Simulation summary

According to M08-HX, HfRhAs [F-43m] (in the unit cell of TiRhAs) has a computed band gap of 3.56 eV.

According to MACE-MPA-0 (machine-learned potential), AuNi2Zn [I-4m2] (remark: without LO-TO splitting) has a top optical phonon of 201 cm-1.

At the SCAN+rVV10 level, ordered InSe0.5S0.5 [R3m] shows a mean electron mass of 0.30 m_e.

According to r²SCAN, AlTaO4 [C2/m] has a lowest optical phonon at the zone centre (negative if imaginary) of 96.97 cm⁻¹, a mean electronic relative permittivity of 3.647 and a long-wavelength refractive index (mean over directions) of 1.910.

According to MACE-MPA-0 (machine-learned potential), Ni5Ge [C2/m] (remark: without LO-TO splitting) has a top optical phonon of 261 cm-1.

According to PBEsol+DMFT, FeCr2S4 [C2/m] (-2.4% biaxial (001) strain at constant perpendicular cell length) has a computed band gap of 0.00 eV.

According to HSE06, ordered MgSe0.8Te0.2 [R3m] has a computed smallest direct gap of 2.401 eV and a hole mass (harmonic mean over directions) of 0.507 m_e.

According to PBEsol, LaZrCo2Si2 [P-3m1] (-3% biaxial (0001) strain at constant perpendicular cell length) has a lowest optical phonon at the zone centre (negative if imaginary) of 65.98 cm⁻¹.